Calculated properties

## B19 IrW (#51)
LAK results
remark: not checked against measurements
ballistic conductance per unit area across the (111) plane: 0.989 ×10¹⁵ S/m²
orientation-averaged ballistic conductance per unit area: 0.954 ×10¹⁵ S/m²